Formula, System, Method, Remark, Result
"Ge-H scission by OH⁻ (aq., GeH(SiH3)(OH)-H cluster for SiGe)", "microsolvated by 3 extra waters, 1 mol/L etchant, associative route", ωB97M-V/SMD//B3LYP-D4, "this method missed its lab check; rough, as its top isn't a saddle; ωB97M-V's barriers for Ge and SiGe are far above those from measured etch rates", gas-phase electronic part of the Gibbs energy barrier at 25 °C 5.6 kJ/mol
"oxidation of the Ge-Ge bond of cluster-model germanium, GeH2(OH)-GeH3, by H2O2 with added HCl in water", "3 extra waters included explicitly, relative to the preassociated etchant at 1 M, multistep oxidation path", ωB97M-V/SMD//B3LYP-D4, "this method missed its lab check; probably too high, as this functional overestimates saddles with a long O-O bond; ωB97M-V's barriers for Ge and SiGe are far above those from measured etch rates", gas-phase electronic part of the Gibbs energy barrier at 25 °C 112.4 kJ/mol; continuum solvation part of the Gibbs energy barrier at 25 °C -1.0 kJ/mol; zero-point part of the Gibbs energy barrier at 25 °C -3.8 kJ/mol; thermal enthalpy part of the Gibbs energy barrier at 25 °C -4.1 kJ/mol; entropic (-TΔS) part of the Gibbs energy barrier at 25 °C 9.8 kJ/mol
aqueous-phase oxidation of Ga(OH)2(H2O)-PH2 (a model cluster for GaP) with H2O2 at the Ga-P bond, "with 6 extra water molecules treated explicitly, 1 mol L⁻¹ etchant, oxidation via a multistep mechanism", ωB97M-V/SMD//B3LYP-D4, "this method missed its lab check; probably too high, as this functional overestimates saddles with a long O-O bond; the metal has fewer neighbors than in many solids, so may react far more easily than its film; the metal may hold too few waters; ωB97M-V's barriers on metals are below measured ones", gas-phase electronic part of the Gibbs energy barrier at 25 °C 130.7 kJ/mol; continuum solvation part of the Gibbs energy barrier at 25 °C -21.7 kJ/mol; zero-point part of the Gibbs energy barrier at 25 °C -10.2 kJ/mol; thermal enthalpy part of the Gibbs energy barrier at 25 °C -1.5 kJ/mol; entropic (-TΔS) part of the Gibbs energy barrier at 25 °C 1.9 kJ/mol
the aqueous oxidation of the Si-Ge bond of Si(GeH3)3-GeH3 (a cluster model of SiGe) by peracetic acid with HF, "3 further explicit waters, etchant at 1 mol/L, its parts already together, one-step oxidation", ωB97M-V/SMD//B3LYP-D4, this method missed its lab check; ωB97M-V's barriers for Ge and SiGe are far above those from measured etch rates, gas-phase electronic part of the Gibbs energy barrier at 25 °C 94.8 kJ/mol; continuum solvation part of the Gibbs energy barrier at 25 °C -19.9 kJ/mol; zero-point part of the Gibbs energy barrier at 25 °C -5.3 kJ/mol; thermal enthalpy part of the Gibbs energy barrier at 25 °C 2.1 kJ/mol; entropic (-TΔS) part of the Gibbs energy barrier at 25 °C 53.9 kJ/mol
"bond-breaking attack by aqueous HF, with H3O⁺ present, on the Ti–O bond of the Ti-silicate model cluster TiF3–OSi(OH)3", "microsolvated by 3 additional H2O, c(preassociated etchant) = 1 mol/L, entering ligand first adds to the metal center", ωB97M-V/SMD//B3LYP-D4, "this method missed its lab check; the metal has fewer neighbors than in many solids, so may react far more easily than its film; the metal may hold too few waters; ωB97M-V's barriers on metals are below measured ones; forms with a further bridge, which can be much lower, were left out", gas-phase electronic part of the Gibbs energy barrier at 25 °C 29.7 kJ/mol; continuum solvation part of the Gibbs energy barrier at 25 °C 2.2 kJ/mol; zero-point part of the Gibbs energy barrier at 25 °C 0.6 kJ/mol; thermal enthalpy part of the Gibbs energy barrier at 25 °C -3.3 kJ/mol; entropic (-TΔS) part of the Gibbs energy barrier at 25 °C 6.7 kJ/mol
H3PO4-facilitated water attack on cluster-modeled SiGe (Ge(SiH3)3-SiH3) with Ge-Si bond rupture in an aqueous medium, "3 more waters included explicitly, 1 mol dm⁻³ etchant, proceeds directly with no adduct", ωB97M-V/SMD//B3LYP-D4, this method missed its lab check; ωB97M-V's barriers for Ge and SiGe are far above those from measured etch rates, gas-phase electronic part of the Gibbs energy barrier at 25 °C 134.5 kJ/mol; continuum solvation part of the Gibbs energy barrier at 25 °C 19.6 kJ/mol; zero-point part of the Gibbs energy barrier at 25 °C -8.2 kJ/mol; thermal enthalpy part of the Gibbs energy barrier at 25 °C 3.2 kJ/mol; entropic (-TΔS) part of the Gibbs energy barrier at 25 °C 50.1 kJ/mol
"cleavage of the Si-C bond in Si(OH)3-CF3 by aqueous HF2⁻, a cluster model for as-deposited and plasma-treated low-k dielectrics", "microsolvated by 3 extra waters, 1 mol/L etchant, associative route", ωB97M-V/SMD//B3LYP-D4, this method missed its lab check, gas-phase electronic part of the Gibbs energy barrier at 25 °C 80.6 kJ/mol; continuum solvation part of the Gibbs energy barrier at 25 °C 5.0 kJ/mol; zero-point part of the Gibbs energy barrier at 25 °C -11.9 kJ/mol; thermal enthalpy part of the Gibbs energy barrier at 25 °C 1.2 kJ/mol; entropic (-TΔS) part of the Gibbs energy barrier at 25 °C -7.9 kJ/mol
H3PO4-induced splitting of Sn(OH)3-OSn(OH)3 (SnO2 model cluster) at its Sn–O bond under aqueous conditions, "plus 6 explicit H2O, etchant conc. 1 M, route beginning with attachment of the incoming group to the metal", ωB97M-V/SMD//B3LYP-D4, "this method missed its lab check; the metal has fewer neighbors than in many solids, so may react far more easily than its film; the metal may hold too few waters; ωB97M-V's barriers on metals are below measured ones; forms with a further bridge, which can be much lower, were left out", gas-phase electronic part of the Gibbs energy barrier at 25 °C 77.9 kJ/mol; continuum solvation part of the Gibbs energy barrier at 25 °C -1.7 kJ/mol; zero-point part of the Gibbs energy barrier at 25 °C -7.7 kJ/mol; thermal enthalpy part of the Gibbs energy barrier at 25 °C 1.8 kJ/mol; entropic (-TΔS) part of the Gibbs energy barrier at 25 °C -5.6 kJ/mol
"Si(SiH3)3–Br + HF reaction in water (Si–Br cleavage, cluster model of Si following a halogen etch)", "1 extra explicit H2O, etchant concentration 1 mol/L, stepwise via adduct", ωB97M-V/SMD//B3LYP-D4, this method missed its lab check, gas-phase electronic part of the Gibbs energy barrier at 25 °C 32.9 kJ/mol; continuum solvation part of the Gibbs energy barrier at 25 °C -41.6 kJ/mol; zero-point part of the Gibbs energy barrier at 25 °C 1.1 kJ/mol; thermal enthalpy part of the Gibbs energy barrier at 25 °C 0.4 kJ/mol; entropic (-TΔS) part of the Gibbs energy barrier at 25 °C 42.1 kJ/mol
the aqueous cleavage of the Mo-O bond of MoO2(OH)-OMoO2OH (a cluster model of MoO3) by water, "no further explicit waters, etchant at 1 mol/L, hydrolysis", ωB97M-V/SMD//B3LYP-D4, "this method missed its lab check; the metal has fewer neighbors than in many solids, so may react far more easily than its film; the metal may hold too few waters; ωB97M-V's barriers on metals are below measured ones; forms with a further bridge, which can be much lower, were left out", gas-phase electronic part of the Gibbs energy barrier at 25 °C -19.6 kJ/mol; continuum solvation part of the Gibbs energy barrier at 25 °C 19.3 kJ/mol; zero-point part of the Gibbs energy barrier at 25 °C 6.0 kJ/mol; thermal enthalpy part of the Gibbs energy barrier at 25 °C -2.4 kJ/mol; entropic (-TΔS) part of the Gibbs energy barrier at 25 °C 29.2 kJ/mol
breaking of the Y-O bond by aqueous F⁻ in yttrium silicate modeled as the cluster Y(OH)2(H2O)-OSi(OH)3, "plus 3 explicit H2O, etchant conc. 1 M, route beginning with attachment of the incoming group to the metal", ωB97M-V/SMD//B3LYP-D4, "this method missed its lab check; the metal has fewer neighbors than in many solids, so may react far more easily than its film; the metal may hold too few waters; ωB97M-V's barriers on metals are below measured ones; forms with a further bridge, which can be much lower, were left out", gas-phase electronic part of the Gibbs energy barrier at 25 °C 72.9 kJ/mol; continuum solvation part of the Gibbs energy barrier at 25 °C -40.3 kJ/mol; zero-point part of the Gibbs energy barrier at 25 °C -2.1 kJ/mol; thermal enthalpy part of the Gibbs energy barrier at 25 °C -2.4 kJ/mol; entropic (-TΔS) part of the Gibbs energy barrier at 25 °C 5.5 kJ/mol
acid hydrolysis of the Si–N bond in the silicon nitride cluster model Si(NH2)3-NH2 by H3O⁺ in aqueous solution, "1 extra explicit H2O, etchant concentration 1 mol/L, stepwise via adduct", ωB97M-V/SMD//B3LYP-D4, this method missed its lab check; with so few waters the barrier may be far off; ωB97M-V's Si-N barriers are far below those from measured etch rates, gas-phase electronic part of the Gibbs energy barrier at 25 °C 21.0 kJ/mol; continuum solvation part of the Gibbs energy barrier at 25 °C 30.5 kJ/mol; zero-point part of the Gibbs energy barrier at 25 °C -12.6 kJ/mol; thermal enthalpy part of the Gibbs energy barrier at 25 °C 3.5 kJ/mol; entropic (-TΔS) part of the Gibbs energy barrier at 25 °C -9.8 kJ/mol